Simulation summary

the GaN–amorphous Ba₂P₂O₇ interface was studied in dielectric-dependent PBE0 (remark: a learned potential made the glass), where its calculated forbidden gap width of the dielectric equals 7.82 eV.

Within dielectric-dependent PBE0, the 4H-SiC–amorphous Ta₀.₅Tm₀.₅O₁.₇₁N₀.₁₉ interface (remark: a learned potential made the glass; 4f levels left out) is found to have a calculated forbidden gap width of the dielectric of 5.03 eV.